Simulation summary

- SiC₃O₈ (space group C2): DFT-r2SCAN average volume per atom 10 Å³/atom
- Ti2TaFe (space group P4/mmm), (110) surface, 10.5 Å film: BEEF-vdW density of states within about 0.2 eV of the Fermi energy 0.983 states/eV per atom
- Ti₄Co₇Si₆ (space group Im3̄m), neutral V_Si defect, cell size N_atoms = 34: DFT-PBEsol density of states within about 0.4 eV of the Fermi energy 0.589 states/eV per atom
- Zr₃InC (space group Pm3̄m): DFT (LDA) density of states within about 0.4 eV of the Fermi energy 0.555 states/eV per atom
- MgCd₃S₃Se (space group P3m1): SCAN0 calculated width of the largest electronic gap close to EF 2.896 eV, calculated E_LUMO − E_HOMO 2.896 eV
- beta-lead dioxide (space group P4₂/mnm), W_Pb defect, substitution level 1/8: DFT-r2SCAN substitutional energy -5.2 eV
- TiNb₂TaC₄ (space group P4/mmm): DFT (LDA) (remark: doubtful: it includes the strain energy of another functional's geometry) heat of formation -0.8 eV/atom
- TaMnFe₂Co₄As₄ (space group Pm): rMS-RPBEl (remark: doubtful: it includes the strain energy of another functional's geometry) ΔE_mix vs. Pmc21 MnFeCo₂As₂ and Pmc21 TaFeCo₂As₂ 3.436 meV atom⁻¹
- Sn₃GeSi₂ (space group I4̄m2), neutral V_Sn defect (next to 4 Si), 30-atom host supercell, chemical potentials taken from the elemental phases: SCAN+rVV10 (remark: doubtful: it includes the strain energy of another functional's geometry) defect formation energy 2.1 eV
- (101̄0) Sc₄Ru₃Ga surface (space group R3̄m), slab thickness = 3.9 Å: DFT-PBEsol surface energy γ 1.8 J m⁻²
- Nb₁₂MoAl₃ (space group Pmmm), Ga_Al defect (site 1 of 2), substitution level 1/6: optB88-vdW density of states within about 0.4 eV of the Fermi energy 1.004 states/eV per atom
- BaMnNiP₂ (space group I4̄m2), Cd_Mn defect, substitution level 1/5: DFT-r2SCAN lattice parameter a 3.834 angstrom, c lattice constant 12.75 angstrom, average distance from the dopant site to its 4 nearest neighbors 2.525 angstrom, volumetric strain based on volume per atom 3.673 %